First-principles data

* bare (-111) surface of the monoclinic polymorph of ZrO2, ordered monolayer of the carboxylic acid C12H22O2 (R-COOH → RCOO* + H*, R = undec-10-enyl, H* on a surface anion), Γ = 4.51 molecules nm⁻², 2/cell: rev-vdW-DF2 (remark: this kind of calculation missed its lab check; such changes were mostly too negative) ΔWF upon coating (vacuum-level offset, band bending not included) -1.02 eV
* initially bare Si(111), with adatoms and rest atoms (2×2), after adsorbing 2.6 I per nm², removal of one surface atom as SiI(g), 1.53 nm² cell: rev-vdW-DF2//r²SCAN+rVV10 (remark: not checked against measurements; a rebuilt layer, which a real surface needn't reach; an upper bound) removal energy at the easiest site found, with any ligands taken from the surface 4.63 eV
* bulk zinc blende (F-43m) ZnO: one-shot HSE06 on r²SCAN+rVV10 orbitals and geometries (remark: not checked against measurements) relative energy (bulk P63mc wurtzite taken as zero) 22.6 meV per cation
* clean Ir(111), band of the antisymmetric deformation of CH3 bonded to N (the higher in wavenumber of 2 such; 2 modes per cell) at the reacting site after the step SiMe3* → SiMe2* + Me* (earlier: SiMe3(NMe2) dissociates at its bond to NMe2), lateral cell size 1.0 nm²: DFT (PBEsol) (remark: not checked against measurements; the product may have lower forms) infrared intensity I⊥ (per cell, field perpendicular to the surface plane) 5.5 km/mol
* amorphous In-Ga-Zn oxide (In:Ga:Zn = 3:2:1), H atom (neighbours Ga at 1.66 Å (which has 3 O), Zn at 1.96 Å (4 O), In at 2.43 Å (5 O); nearest O at 2.54 and 2.58 Å) at an O vacancy holding one H (charge +1; as H on metal; the missing O was bonded to 2 In, 1 Ga and 1 Zn; nearest metals Ga at 1.9 Å, Zn at 2.1 Å, In at 2.3 Å, In at 2.7 Å and In at 3.2 Å): r2SCAN meta-GGA (remark: such values missed their lab check, which had only other elements; a learned potential made the glass) ²H NMR quadrupolar coupling parameter C_Q 0.060 MHz, EFG asymmetry parameter η 0.30
* SiH2I2 adsorbate on the Si termination of TiSi2(111) (C54 structure) with an existing chlorine adlayer of 10.3 atoms nm⁻², simulation cell of 1.36 nm² in the surface plane: optB88-vdW//rev-vdW-DF2 (remark: the same calculation in rev-vdW-DF2 missed its lab check on clean surfaces; the surface itself rearranges; the layer rearranges into a lower form than its reference; the layer has a lower arrangement that the search missed; may include a further rebuilding of the surface) adsorbate binding energy (negative = attractive) -0.68 eV
* germanium-I, Sn–H complex (Sn_Ge–H_i), at the measured lattice, charge -1, C3v symmetry, local vibrational mode: the 2nd highest of 2, a bend or wag of H across its bond to Ge, 2-fold degenerate: r2SCAN meta-GGA (remark: the cell may be too small) mode frequency (harmonic) 729 cm^-1, harmonic frequency calculated in the 64-atom host supercell with one k-point 754 cm^-1, harmonic frequency with the defect's H replaced by D 518 cm^-1
* rhodium (No. 225), cleavage fracture on a (111) plane decorated with Ni_Rh substitutional defects, 4.0 Ni atoms/nm² (1 per 4 primitive surface cells), charge-neutral supercell, cleaved between atomic layers 2.19 Å apart, Ni on the relaxed cleavage surface: r2SCAN meta-GGA (remark: r2SCAN probably overstates the clean faces' magnetism) Ni Bader charge 0.24 e, shortest Ni-Rh interatomic distance 2.612 Å, height h_Ni above the highest host surface atom -0.04 Å, magnetic moment on the Ni atom 1.12 μB
* an O vacancy near the interface of amorphous Al2O3 on SnO(001), 4.9 Å into the amorphous Al2O3 from interface 2, at a site bonded to 3 Al: r²SCAN+rVV10 (remark: one site in one model; a lower structure may be missing; the same calculation in HSE06 missed its lab check) effective correlation energy U (negative for negative-U behavior), charge state +1 -0.97 eV
* hydroxylated anatase TiO2(001), with 4.7 terminal OH per nm², C atom (in C12H21O2Ti; bonded to 3 H and O; one of 2 alike) of the adsorbed product of the step O-H* + Ti(C5Me5)(OMe)3 → O-Ti(C5Me5)(OMe)2* + MeOH, coverage 0.78 per nm²: HSE06 ΔSCF on r²SCAN+rVV10 geometries (remark: its lab check passed, but had no case like this; the real surface's full reconstruction is left out; the product may have lower forms) C 1s BE (vs. E_vac of the adsorbate-free surface, one-point calibration to experiment) 291.48 eV
* hydroxylated monoclinic HfO2(-111) surface (2.3 terminal OH/nm², 2.3 bridging OH/nm²), surface O atom (bonded to Hf, and to Sn of the adsorbate; accepting an H bond from O; level with the adsorbate-free surface's top heavy atom) beside the adsorbed product of the step O-Sn(NMe2)3* + H2O → O-Sn(NMe2)2(OH)* + HNMe2 (earlier: Sn(NMe2)4 binds at O-H and loses NMe2 as HNMe2), surface coverage 0.76 nm⁻²: r²SCAN on r²SCAN+rVV10 geometries (remark: the product may have lower forms) ground-state Bader charge of O -1.27 e, atoms-in-molecules (AIM) charge on O with the core vacancy present and its charge counted -0.77 e
* freestanding (-111)-oriented monoclinic Hf0.5Zr0.5O2 (P21/c) thin film with a thickness of 6 cation layers, Hf and Zr in alternate planes, with 2 H2O taken up on each face, doped with 1 Sr for Hf and 1 O vacancy per 44 Å² cell, dopants in the middle layers: one-shot HSE06 on r²SCAN+rVV10 orbitals and geometries (remark: not checked against measurements) energy to dissolve NaCl-structure SrO in the host and precipitate monoclinic HfO2 1.560 eV per Sr
* clean Ru(10-10), ordered monolayer of the carboxylic acid C9H18O2 (R-COOH → RCOO* + ½ H2, R = octyl): rev-vdW-DF2 (remark: this kind of calculation missed its lab check) packing density with the lower energy per molecule (3.49 vs. 4.36) 4.36 molecules/nm²
* hydroxylated (0001) slab of hexagonal La2O3 bearing 10.0 OH per square nanometer of surface, reaction O-H* + O-AlMe(OiPr)* → (O)2Al(OiPr)* + CH4 (later ligand exchange; following O-H* + AlMe2(OiPr) → O-AlMe(OiPr)* + CH4; the grafted Al is bonded to one O and one OH of the surface), 1.20 nm² slab cell: ωB97M-V//r²SCAN+rVV10 (remark: not checked against measurements; may be largely strain) reaction energy to the separated products 0.15 eV, reaction energy to the adsorbed products, before desorption -0.05 eV, energy of desorption of the gaseous product 0.20 eV
* nitrogen substituting for oxygen in amorphous indium gallium zinc oxide (In:Ga:Zn = 2:3:1): DD-PBE0 (remark: a learned potential made the glass; not checked against measurements, and a related check on crystals missed; a single hole may be bound too weakly) standard deviation over sites of the effective correlation energy U 0.74 eV
* α-Ga2O3 (R-3c) with 1.56 at.% of the Ga sublattice occupied by Ta (6.5×10^20 cm^-3), periodic array of neutral dopants, undoped r2SCAN lattice, site symmetry 1, no SOC: TASK on r²SCAN geometries (remark: not checked against measurements; another form is close in energy, and other methods may prefer it; dopant states pin the Fermi level, so the carrier count is an estimate) Ta d-band center (majority spin, in the conduction band) relative to the valence band maximum 5.45 eV, minimum energy of the spin-majority Ta d level in the CB, measured from the valence band maximum 5.37 eV, top of the spin-majority Ta d-derived band in the CB, measured from the VBM 5.50 eV, majority-channel occupation of the conduction-band Ta d level 0.0 %, Ta character of the majority spin Ta d-derived conduction-band level 77 %
* 4H-SiC (P63mc), As on Si's site next to interstitial H, on the quasi-cubic site of Si, net spin 1 μB at charge +1 and 0 μB at charge 0, in a metastable form at charge +1: r2SCAN meta-GGA (remark: one charge is never the lowest (negative U); this method missed its lab check) donor level (0/+) above Ev 0.30 eV, donor level (0/+) below Ec 2.31 eV
* Si dangling bond back-bonded to two C and one O near the SiO2/3C-SiC(001) interface, 0.7 Å into the 3C-SiC from interface 1, total charge 0, reaction: Si• + H2 → Si-H + H: HISS (remark: one path at one site in one model; the same calculation in HSE06 missed its lab check) energy of the reaction-path starting point relative to the neutral dangling bond and H2 at infinite separation 0.25 eV, relative energy of the transition state (zero: separated neutral dangling bond and H2 gas molecule) 0.93 eV, final-state energy, EFS, with the bare neutral dangling bond and H2 in the gas phase as the energy zero 0.82 eV, ΔE of reaction, isolated reactants to isolated products 0.65 eV
* Ga DB (As_3 back-bonds) with added H near the Al2O3/In0.5Ga0.5As(110) interface, distance into In0.5Ga0.5As from interface 1: 1.1 Å (upper (110) face of In0.5Ga0.5As, Al2O3 overlayer): r2SCAN meta-GGA (remark: one site in one model; a lower structure may be missing; not checked against measurements) binding energy of H relative to a free H atom (positive if bound), charge state 0 before and after binding 2.98 eV, binding energy relative to an isolated H atom (positive if bound) with the Fermi level at the valence band maximum of In0.5Ga0.5As 2.26 eV, BE w.r.t. free H atom (positive = bound, midgap EF in In0.5Ga0.5As) 2.35 eV, BE w.r.t. free H atom (positive = bound, EF at In0.5Ga0.5As CB edge) 2.45 eV
* Al3Pt2 (No. 164), N–vacancy complex (N_i–v_Al), empty 1a site of the Al sublattice: RPBE (remark: not checked against measurements; a lower pair with a displaced host atom isn't counted; only metastable, as the same atoms are lower as a pair) formation energy above that of the most favorable N site, at the Pt-rich extreme where the formation energy of a native defect falls to zero 0.59 eV, formation energy above that of the most favorable N site, at the Al-rich extreme where the formation energy of a native defect falls to zero 3.96 eV, defect formation energy relative to the lowest-energy N site, with chemical potentials halfway between their extremes 2.00 eV
* amorphous Ga-Zn-O with Ga:Zn = 2:1, O atom (bonded to 2 Ga and 1 Zn at 1.84 to 2.04 Å), melt-quench model no. 5, without defects: r2SCAN meta-GGA (remark: such values missed their lab check; a learned potential made the glass) C_Q(¹⁷O) 4.92 MHz, EFG asymmetry parameter η 0.51
* amorphous phase of InGaZnO4 (3 K/ps quench), Zn atom (bonded to 4 O; 2.67 Å from the defect) at an O vacancy with one H 4.4 Å away (charge +1; as H on metal; the missing O was bonded to 2 Ga and 1 Zn; the metals nearest to the vacant site are Ga at 1.8 Å, Ga at 2.0 Å, Zn at 2.7 Å, Zn at 2.9 Å and Zn at 3.2 Å): r2SCAN meta-GGA (remark: such values missed their lab check; a learned potential made the glass) zinc-67 quadrupolar coupling C_Q 31.1 MHz, EFG asymmetry parameter η 0.44
* zinc-blende boron phosphide, Pd dopant on a B site: HSE06 hybrid DFT closest palladium–phosphorus distance, charge state +1 2.17 Å, off-center displacement of Pd (charge state +1) 0.31 Å, closest palladium–phosphorus distance, charge state -1 2.17 Å, off-center displacement of Pd (charge state -1) 0.16 Å
* Ti2N (P42/mnm), Sb migration by the vacancy mechanism, on Ti's site, paired with a vacancy of Ti: PBEsol on r²SCAN geometries (remark: the same calculation in r2SCAN missed its lab check; may not be converged with the cell's size) Ea for diffusion at constant cv 0.39 eV